Computed values

| formula | symmetry | system | theory | E_vac − E_F [eV] |
|---|---|---|---|---|
| (001)-oriented Ba7 Bi2 Ga1 O2 surface | I4/mmm, No. 139 | film thickness 14.4 Å | r²SCAN | 2.51 |